Calculations on an O atom (neighbours Ga at 1.86 Å (which has 4 O), Ga at 1.88 Å (4 O), Zn at 1.95 Å (4 O); 2.94 Å from the defect) at an O vacancy (charge +2; the missing O was bonded to 2 Ga and 1 Zn; nearest metals Ga at 2.3 Å, Ga at 2.5 Å, Ga at 2.6 Å, Zn at 3.1 Å and Ga at 3.4 Å) in amorphous gallium-zinc oxide (2:1 Ga:Zn) (broadening of 1 eV, energy axis shifted so the ZnO peak matches experiment) with LAK with a full core hole on r2SCAN geometries (remark: such values missed their lab check; a learned potential made the glass) yield an onset of the O K-edge absorption (where the cross-section reaches 0.25 Mb) of 532.32 eV, a centroid of the O K-edge absorption (over 528 to 548 eV) of 538.75 eV, a peak energy of the O K-edge absorption (1st of 3 peaks) of 534.0 eV, a peak energy of the O K-edge absorption (2nd of 3 peaks) of 537.3 eV and a peak energy of the O K-edge absorption (3rd of 3 peaks) of 539.5 eV.
Calculations on Mg-site Si in ordered Mg0.5Zn0.5Se (#115) (chemically ordered alloy) with HSE06 yield a highest stable charge of 2 e and a lowest stable charge of 0.00 e.
With PBEsol, we obtain for an isolated S adatom on the bare InAs(110) surface (remark: the same calculation in r2SCAN+rVV10 missed its lab check on barriers) a hopping diffusion barrier in the easiest direction of 0.756 eV and a hopping diffusion barrier in the second easiest direction of 0.912 eV.
Calculations on solid Na(C10H20O5)(hfac) (C10H20O5 has SMILES C1COCCOCCOCCOCCO1) (crystalline molecular solid, P-1, 2 formula units per primitive unit cell, crystallographic disorder removed in the model) with PBE0-D4//rev-vdW-DF2 (remark: the same calculation in rev-vdW-DF2 missed its lab check on differences between like compounds; melting and decomposition are ignored; this method overstates metal-organics' vapor pressures, on average over tenfold) yield a log10 of the vapor pressure in Pa (25 °C) of -1.5, a log10 of the vapor pressure in Pa (125 °C) of 3.6, a log10 of the vapor pressure in Pa (175 °C) of 5.3, a log10 of the vapor pressure in Pa (225 °C) of 6.6 and a sublimation temperature at a vapor pressure of 1 Torr of 362 K.